DFT results

At the HISS + transition-state theory with r²SCAN prefactors level, H at an interstitial site in amorphous InGaZnO4 formed by cooling at 3 K/ps (168-atom model no. 2) (remark: a learned potential made the glass; the activation energy is too high, to judge by measurements; the highest saddle's energy is only estimated) shows a diffusion activation energy of the defect (charge state +1, 100–400 °C) of 1.44 eV and a log D_0 (base 10, D_0 in cm²/s) from the Arrhenius relation D = D_0 exp(-E_a/kT), q = +1, 100 to 400 °C of -0.9.